Simulation summary

According to r2SCAN+rVV10, Al3CO2 in P321 has a volume of 10.1 Å^3/atom.

At the r2SCAN+rVV10 level, AuSbO2 in Ama2 shows a volume of 18.0 Å^3/atom.

According to r2SCAN, Li8Sr4Fe4Al4As11P in Cmm2, orthorhombic has a volume of 19.4 Å^3/atom.

According to r2SCAN, the Ni-Zn-Al compound NiZn2Al in Pm, monoclinic has a volume of 13.3 Å^3/atom.

According to r2SCAN, the calcium manganese aluminum silicide CaMn4Al6Si2 in Immm, orthorhombic has a volume of 15.0 Å^3/atom.

According to r2SCAN+rVV10, the hafnium tin oxide HfSn2O6 in P2_1/c, monoclinic has a volume of 12.1 Å^3/atom.

At the r2SCAN level, the V-W-Cu compound V3W5Cu2 in R-3m, rhombohedral shows a volume of 14.6 Å^3/atom.

According to r2SCAN0, the lithium beryllium chloride Li2BeCl4 in Pnma, orthorhombic has a volume of 18.6 Å^3/atom.

At the r2SCAN+rVV10 level, AgNbSiS4 in P2/m, monoclinic shows a volume of 20.5 Å^3/atom.

According to r2SCAN+U+rVV10, Sr4Mn2NCl9 in P-42_1m, tetragonal has a volume of 25.5 Å^3/atom.

According to r2SCAN+rVV10, the bismuth scandium oxide BiSc2O5 in Pc, monoclinic has a volume of 12.8 Å^3/atom.

According to r2SCAN+rVV10, the bismuth titanium oxide BiTi2O6 in C2/m, monoclinic has a volume of 11.7 Å^3/atom.

At the r2SCAN level, the Hf-Co-Rh-In compound Hf5Co8Rh2In5 in I4/m, tetragonal shows a volume of 15.6 Å^3/atom.

At the r2SCAN+rVV10 level, the indium gallium sulfide InGa3S6 in P2_1, monoclinic shows a volume of 22.4 Å^3/atom.

According to r2SCAN, the scandium zinc germanide Sc2ZnGe3 in Amm2, orthorhombic (no spin) has a volume of 18.0 Å^3/atom.

According to r2SCAN+rVV10, GeSe3 in P21/c has a volume of 31.2 Å^3/atom.

According to r2SCAN+rVV10, Sc4As2S3 in Cm has a volume of 21.1 Å^3/atom.

According to r2SCAN+rVV10, the palladium indium antimonide Pd2InSb3 in C222_1, orthorhombic (no spin) has a volume of 22.2 Å^3/atom.

According to r2SCAN+rVV10, the indium phosphide In3P2 in R-3m, rhombohedral has a volume of 22.1 Å^3/atom.

According to r2SCAN, the barium samarium magnesium nitride Ba2SmMgN3 in Cm, monoclinic has a volume of 20.2 Å^3/atom.

According to r2SCAN, the indium aluminum nitride In3Al2N5 in Pna2_1, orthorhombic has a volume of 13.2 Å^3/atom.

According to HSE06, the potassium lanthanum technetium oxide KLaTc2O6 in Cmmm, orthorhombic has a volume of 12.3 Å^3/atom.

At the r2SCAN+rVV10 level, LaAlGeS5 in P2_1/c, monoclinic shows a volume of 23.9 Å^3/atom.

According to r2SCAN, the copper iron ruthenium oxide Cu12Fe17RuO40 in C2/m, monoclinic has a volume of 10.5 Å^3/atom.